Computed values

We ran HISS on P on Si's site near the interface of SiO2 on Si(001) (model 3) (0.3 Å deep in Si, measured from interface 1) (remark: one site in one model; the same calculation in HSE06 missed its lab check) and found that its +1/0 CTL with respect to the VBM of Si is 1.36 eV. We ran r2SCAN on an O atom (bonded to 2 In and 1 Zn; 2.14 Å from the defect) at interstitial H (charge -1; as a hydroxyl; nearest metals Zn at 2.3 Å, Zn at 2.5 Å, In at 2.8 Å, Zn at 3.3 Å and In at 3.3 Å) in a-In-Zn-O (cation ratio In:Zn = 1:1) (remark: such values missed their lab check; a learned potential made the glass; it may ionize in a larger cell; metals trap two of the electrons, and in HSE06 such forms are almost never as stable as charge +1) and found that its C_Q (e²qQ/h) of ¹⁷O is 5.66 MHz and its asymmetry η_Q of the quadrupole coupling tensor is 0.42. We ran rev-vdW-DF2 on the band of the Hf-Cl stretch of Cl bonded to Hf (2 modes per cell) at the reacting site after the step O-H* + HfCl4 → O-HfCl3* + HCl on (101)-oriented α-cristobalite SiO2 with 2.4 O–TMS and 2.4 OH surface groups per 100 Å² (computational cell 1.6 nm² in area) (remark: one of several forms of this termination; the product may have lower forms) and found that its mean internuclear distance r of the bonds taking part in the stretch is 2.328 angstrom. When ZrO2:(Gd,F) in the polar Pca2₁ phase, 12.5% cation-site Gd and 6.25% anion-site F (stress-free, single Zr28Gd4O60F4 special quasirandom structure, lowest-barrier path found without constraints for polarization reversal in 32 formula units) is calculated with PBEsol (remark: not checked against measurements), the polarisation switching barrier is 39.4 meV per formula unit. We ran B2GP-PLYP-D3(BJ)//ωB97X-D3(BJ) on the gas-phase dissociation Si(GeH3)(NMe2)3 → Si(GeH3)(NMe2)2 + NMe2 (remark: not checked against measurements) and found that its bond strength (BDE, 0 K) is 3.99 eV. When the metal with the most spin at an O vacancy holding one H (charge 0; with one electron trapped on metals) in amorphous 2:1:2 indium-gallium-zinc oxide is calculated with LAK on r2SCAN geometries (remark: not checked against measurements; a learned potential made the glass; the isotropic part lacks core polarization; such forms are almost never the stable ones; some sites may ionize in a larger cell; some sites have a separate and much higher structure than the next lower charge's), the A_iso for ¹¹⁵In (mean, 8 In sites) is 4522 MHz, the isotropic part of the ¹¹⁵In hyperfine tensor (lowest across 8 sites where the atom concerned is In) is 1855 MHz, the maximum ¹¹⁵In a_iso across the 8 sites where that metal is indium is 6950 MHz, the 1σ scatter of the ¹¹⁵In Fermi contact term A_iso across 8 sites where that is In is 1984 MHz, the Fermi contact term for ¹¹⁵In, mean over the 3 sites bonded to 3 O is 5518 MHz and the Fermi contact term for ¹¹⁵In, mean over the 5 sites bonded to 4 O is 3924 MHz. When the reaction SiH2Cl2* → SiH2Cl* + Cl* on Ni/Si-terminated NiSi(111) precovered with 0.6 iPr-dad per nm² (1.54 nm² cell, iPr-dad: 1,4-diisopropyl-1,4-diazabutadiene) is calculated with harmonic transition-state theory on rev-vdW-DF2 (remark: this method missed its lab check on clean surfaces' barriers; the path may rise further; only an estimate, as no saddle converged), the 200 °C forward rate constant, log10(k/s⁻¹) is 10.4, the 300 °C forward rate constant, log10(k/s⁻¹) is 10.6, the 400 °C forward rate constant, log10(k/s⁻¹) is 10.8, the log10 k_b (s⁻¹ per site, unit coverages) at 300 °C is -1.3 and the base-10 logarithm of the reaction probability per incident gas molecule at 300 °C, if not blocked by the layer is -1.2. We ran PBEsol ΔSCF on r2SCAN+rVV10 geometries on a C atom (bonded to H, 2 C and Ru, and to W of the surface) of intact adsorbed (2,4-dimethylpentadienyl)(ethylcyclopentadienyl)ruthenium on clean (110) surface of tungsten (coverage 0.88 × 10¹⁴ cm⁻²) (remark: not checked against measurements; partly dissociated, with a bond stretched by over 18%) and found that its core-level C 1s binding-energy shift (relative to C bonded to H, 2 C and Ru in gaseous Ru(EtCp)(dmpd), 1.43, 1.43 and 2.19 Å from its heavy neighbours, after adding the adsorbate-free surface's work function) is -0.12 eV. When an ordered monolayer of the amine C8H19N (R-NH2 → RNH2*, R = octyl) on pristine (100) face of MgO is calculated with optB88-vdW on rev-vdW-DF2 geometries (remark: this kind of calculation missed its lab check), the grafting density σ with minimum energy per molecule (σ = 3.25, 3.79 or 4.55) is 4.55 molecules/nm². We ran HSE06 on C on O's site next to Fe on Ga's site in β-Ga2O3 (space group C2/m) (charge +3, spin 2, on the Ga site with 6 O at a mean 2.00 Å and the O site with 3 Ga at a mean 1.87 Å, about Cs symmetry, nucleus: Ga with 5 O at 1.88 to 2.03 Å, 3.52 Å from the atom with the most spin, mean of 2 alike) (remark: the isotropic part lacks core polarization) and found that its isotropic hyperfine parameter a(⁶⁹Ga) is 7.56 MHz and its axial hyperfine coupling constant b of ⁶⁹Ga (with A∥ = a + 2b) is 0.67 MHz. When the elementary step SiHF2* → SiF2* + H* on the Si-terminated ZrSi2(021) surface, axes c < a < b is calculated with optB88-vdW//rev-vdW-DF2 (remark: not checked against measurements), the reaction energy relative to isolated adsorbed species, without coadsorbate interactions is -0.31 eV. When near-interface oxygen vacancy in a-ZrO2/a-Al2O3 (0.1 Å into the amorphous Al2O3 from interface 1, total charge +2, reaction: H in the O vacancy + H on a nearby anion → the vacancy + H2) is calculated with HISS + transition-state theory with a kT/h prefactor (remark: one path at one site in one model; may include a change elsewhere in the stack; not checked against measurements), the log10 of the forward rate constant (s⁻¹) from the ZPE-corrected barrier at 125 °C is 8.7 and the log10 of the forward rate constant (s⁻¹) from the ZPE-corrected barrier at 400 °C is 10.6.